tetragonal MgLaCuGa2 (space group I-4m2); WC; density of states within about 0.2 eV of the Fermi level 0.471 states/eV per atom
trigonal MgLaNi2P2 (11-20) (space group P-3m1), t_film = 7.9 Å; PBEsol; density of states within about 0.2 eV of the Fermi level 0.612 states/eV per atom
cubic ZnInSn (110) (space group F-43m), t_film = 4.6 Å; HSE06 (remark: doubtful); density of states within about 0.2 eV of the Fermi level 0.459 states/eV per atom
trigonal CoNi4Cu3 (space group P3m1); PBEsol; density of states within about 0.2 eV of the Fermi level 1.197 states/eV per atom; spin polarisation near the Fermi level -68.60 %; largest spin moment on one atom 1.661 μB
TiRh3, (111) slab, t ≈ 13 Å, outermost Rh atoms replaced with Zn; HSE06; density of states within about 0.2 eV of the Fermi level 0.405 states/eV per atom
tetragonal HfZrTi2N4 (110) (space group P4mm), t_film = 11.0 Å; LDA; density of states within about 0.2 eV of the Fermi level 0.380 states/eV per atom
tetragonal SrRh2Sn2 (100) (space group P4/nmm), t_film = 4.5 Å; r²SCAN; density of states within about 0.2 eV of the Fermi level 0.465 states/eV per atom
rhombohedral CoPdGe2Si2 (11-20) (space group R3m), t_film = 5.9 Å; vdW-DF-cx; density of states within about 0.2 eV of the Fermi level 0.538 states/eV per atom
tetragonal MnCu4S5 (100) (space group I-4), t_film = 4.0 Å; BEEF-vdW; density of states within about 0.2 eV of the Fermi level 0.420 states/eV per atom; spin polarisation near the Fermi level 15.52 %; largest spin moment on one atom 1.856 μB
tetragonal AuCuIn (space group I4/mmm); rMS-RPBEl; density of states within about 0.2 eV of the Fermi level 0.326 states/eV per atom
BaPt4Al4, (101) slab, around 8 Å in thickness, indices relative to the ordered structure's axes, outermost Al exchanged for In; LDA; density of states within about 0.2 eV of the Fermi level 0.481 states/eV per atom
tetragonal LaIr2B2C (100) (space group I4/mmm), t_film = 5.8 Å; PBEsol; density of states within about 0.2 eV of the Fermi level 0.418 states/eV per atom
Ca3PdIn3Ge2 (space group P-62m), (10-10) surface, 6.3 Å film; GAM; density of states within about 0.2 eV of the Fermi level 0.918 states/eV per atom
Ge3Te4 (space group R-3m), sheet, 2 layers; r2SCAN+rVV10 (remark: doubtful); density of states within about 0.2 eV of the Fermi level 0.565 states/eV per atom
YScPd (space group P-62m); LDA (VWN); density of states within about 0.2 eV of the Fermi level 1.216 states/eV per atom
tetragonal WCo3 (100) (space group I4/mmm), t_film = 5.3 Å; r²SCAN (remark: doubtful); density of states within about 0.2 eV of the Fermi level 0.811 states/eV per atom; spin polarisation near the Fermi level -25.61 %; largest spin moment on one atom 1.878 μB